At the DFT (PBE) level, Zn4SSeTe2 (Pmm2) shows a reciprocal of the direction-averaged inverse hole effective mass of 0.205 m0, a Voigt–Reuss–Hill shear modulus of 25.17 GPa, an isotropic Young's modulus in the Voigt–Reuss–Hill (VRH) scheme of 64.91 GPa, a highest Γ-point phonon frequency of the simulation cell of 264.6 cm⁻¹, a VRH Poisson's ratio of 0.289 and a polycrystalline longitudinal sound velocity of 4.081 km/s.
According to r2SCAN meta-GGA, SnSi3O8 (Immm, No. 71) has an a of 5.645 Å, a unit-cell edge length b of 6.039 Å and a c-axis length of 6.248 Å.